Computed values

Within r2SCAN, Sn7Si (P3m1) (+1.5% biaxial strain in the (10-10) plane, other dimensions held) is found to have an E_strain of 5.137 meV atom⁻¹ and a mean in-plane stress σ∥ (positive = tensile) of 1.565 GPa. Within PBEsol, orthorhombic ordered PbTi0.5Hf0.5O3 (Amm2, #38) (remark: without LO-TO splitting) is found to have a highest Γ-point phonon frequency of 792 cm⁻¹. Within PBE, orthorhombic MgSiN2 (Pna21) is found to have a cell volume per atom of 10.8 Å³/atom. cubic silver oxide was studied in HSE06+D3(BJ), where its calculated energy band gap equals 1.18 eV. In the lab, it shows a band gap of 1.4 eV. A 2D sheet of CaH2O2 was studied in PBEsol, where its electron affinity χ equals 1.12 eV. Pb3HfNb2O9 (Cmmm) (-1% biaxial strain in the (100) plane) was studied in TPSS, where its near-Fermi-level density of states (DOS, window half-width ≈ 0.4 eV) equals 0.280 states/eV per atom. rhombohedral AuLi4 (R-3m, #166) was studied in PET-OMAD-S (machine-learned potential) (remark: without LO-TO splitting), where its highest Γ-point phonon frequency equals 361 cm⁻¹. monoclinic B5AlN3Sb3 (Pm, #6) was studied in PET-OMAD-S (machine-learned potential), where its min. optical phonon freq. at Γ (imag. as negative) equals 75.19 cm⁻¹. RuCo2Si6 (Immm) was studied in WC, where its near-Fermi-level density of states (DOS, window half-width ≈ 0.2 eV) equals 0.439 states/eV per atom. orthorhombic ScTaGe4 (F222, #22) (-0.8% [100] uniaxial strain) was studied in LDA, where its near-Fermi-level density of states (DOS, window half-width ≈ 0.2 eV) equals 0.355 states/eV per atom. A 2D sheet of NbWReS6 was studied in r2SCAN, where its ionisation energy equals 5.90 eV. orthorhombic CrNbO4 (chromium niobate) (Cmmm, #65) was studied in r2SCAN, where its total magnetic moment per atom equals 0.50 μB/atom. trigonal Ga2NP (P3m1, #156) (under biaxial strain of -0.5% in the (0001) plane) was studied in LDA, where its cell volume per atom equals 15.2 Å³/atom. Within MS2, TaRuCoPt (P4mm) is found to have a near-Fermi-level density of states (DOS, window half-width ≈ 0.2 eV) of 0.866 states/eV per atom, a mean carrier speed at the Fermi energy of 2.133 10⁵ m/s and a DOS spin polarization near EF of -46.56 %. NbO (Pm-3m) was studied in PBE, where its lattice parameter along the a axis equals 4.234 angstrom, its density ρ equals 7.150 g/cm^3 and its mean nearest-neighbour distance equals 2.117 angstrom. In the lab, NbO (Pm-3m) shows a = 4.21 Å (NaCl type) and a density of 7.3 g/cm³ (cubic, theoretical density). Within LDA, monoclinic PtNi3GeSi3 (Pm, #6) (+1.5% shear, axes [010] and [100]) is found to have a mean nearest-neighbour distance of 2.299 angstrom, a shortest Pt–neighbor distance in the first coordination shell of 2.352 angstrom and a longest Pt–neighbour distance in the first coordination sphere of 2.784 angstrom. Within SevenNet-0 (machine-learned potential), orthorhombic PdAuSn8 (C222, #21) is found to have a cell volume per atom of 25.6 Å³/atom. rhombohedral ordered In0.4Ga0.2Al0.4P (R3m, #160) (under biaxial strain of +0.5% in the (10-10) plane) was studied in PBEsol, where its lattice parameter c equals 49.07 angstrom, its density ρ equals 3.763 g/cm^3, its mean nearest-neighbour distance equals 2.399 angstrom, its shortest P–neighbor distance in the first coordination shell equals 2.355 angstrom, its longest P–neighbour distance in the first coordination sphere equals 2.552 angstrom and its lattice strain perpendicular to the (10-10) planes equals -0.355 %. Within PBE, monoclinic ordered Hf0.5Zr0.25Ti0.25S2 (P2/m, #10) (ε_biax = -3% in the (001) plane, all other strains zero) (remark: doubtful: the gap is so narrow that the bands may be crossed or inverted) is found to have a calculated minimum direct band gap of 0.158 eV. hexagonal LuLaRu6Si4 (P6/mmm, #191) (under biaxial strain of -2% in the (0001) plane) was studied in PBEsol (remark: doubtful), where its E_strain equals 13.57 meV atom⁻¹. B2 RuTi (Pm-3m, #221) was studied in PBE+SOC, where its near-Fermi-level density of states (DOS, window half-width ≈ 0.2 eV) equals 0.268 states/eV per atom and its mean carrier speed at the Fermi energy equals 6.606 10⁵ m/s. Within PET-OMAD-S (machine-learned potential), cubic Cd3GaN (Pm-3m, #221) (remark: without LO-TO splitting) is found to have a highest Γ-point phonon frequency of 381 cm⁻¹. Within r2SCAN, orthorhombic HfWSiGe (Pmmm, #47) is found to have a cell volume per atom of 16.3 Å³/atom. Mo2AlC MAX phase (P63/mmc) (at 3 GPa) was studied in PBE, where its near-Fermi-level density of states (DOS, window half-width ≈ 0.2 eV) equals 0.495 states/eV per atom.